{"compound": "NbPdSi", "space_group": "Pnma", "method": "r2SCAN", "V/N [Å3/atom]": 15}
{"compound": "Cm3CdO4", "space_group": "#221", "method": "HSE06", "remark": "not the ground state", "S-wave velocity of the polycrystalline material [km s⁻¹]": 1.880, "Θ_D (elastic) [K]": 252.2}
{"compound": "AlAs4In5Sb2", "space_group": "#156", "system": "neutral vacancy on the In sublattice (site 2 of 5), 36-atom cell", "method": "r2SCAN", "remark": "doubtful: the moment doesn't fit the electron count, so bands are partly filled on this k-mesh", "total magnetic moment per cell [Bohr magnetons]": 1.883, "largest single-site spin moment (m_max) [Bohr magnetons]": 0.272}
{"compound": "ramsdellite-type O2Ti", "system": "substitutional Hf impurity at the Ti site, 1 in 8", "expt.": "undoped O2Ti (anatase, I41/amd): band gap = 3.23 eV", "method": "B3LYP", "calculated width of the largest electronic gap close to E_F [eV]": 4.470, "calculated energy separation between the highest filled and lowest empty states [eV]": 4.470}